First-principles data

Compound, Symmetry, Case, Theory, Remark, Result, observed
tetragonal CsK4CuO2Se, "P4/mmm, no. 123", +0.75% uniaxial strain along [001], HISS, -, theoretical band gap 3.09 eV, -
wurtzite AlP, "P6_3mc, no. 186", -, RPA@r²SCAN, -, energy relative to the zinc blende structure 4.67 meV/atom, -
tetragonal Ag2CuSiTe4, "I-42m, no. 121", -, PET-OMAD-S (machine-learned potential), -, volume 28.0 Å³/atom, -
orthorhombic Al2B3N5, "Imm2, no. 44", at 6 GPa, r2SCAN meta-GGA, -, theoretical smallest direct gap 3.823 eV, -
hexagonal Mo3Rh2Co, "P-6m2, no. 187", at 2 GPa, r2SCAN meta-GGA, -, lattice constant a 2.724 Å; lattice constant c 13.06 Å; density 10.94 g/cm³; mean distance to the nearest neighbour 2.666 Å; shortest distance from Rh to its first shell of neighbours 2.721 Å; longest distance from Rh to its first shell of neighbours 2.724 Å, -
MgSiO3 post-perovskite, Cmcm, -1% uniaxial strain along [010], HSE06 hybrid DFT, -, theoretical smallest direct gap 7.119 eV, "unstrained MgSiO3 (enstatite, Pbca): band gap = 8.8 eV (300 K, normal-incidence specular reflectance)"
tetragonal ZrCr5Ga2, "P-4m2, no. 115", -, HSE06 hybrid DFT, without LO-TO splitting, highest zone-center phonon frequency 365 cm-1, -
PbGe5Si2, P3m1, -, PET-OMat-S (machine-learned potential), -, formation energy 0.14 eV/atom, -
orthorhombic CaInBr3, "Cmcm, no. 63", -, DFT-LDA, -, formation energy -1.75 eV/atom, -
LaYMo2N6, Pm, +1.2% uniaxial strain along [001], r2SCAN meta-GGA, -, static dielectric constant 24.4, -
tetragonal SrCuGe3, "I4mm, no. 107", -, SevenNet-0 (machine-learned potential), -, shear modulus (Hill average) 13.39 GPa; Young's modulus (Hill average) 37.43 GPa; elastic constant C11 73.18 GPa; elastic constant C12 56.09 GPa; elastic constant C13 51.37 GPa; elastic constant C33 83.28 GPa, -
trigonal PdAuNiSn, "P3m1, no. 156", -, MACE-MPA-0 (machine-learned potential), without LO-TO splitting, highest zone-center phonon frequency 217 cm-1, -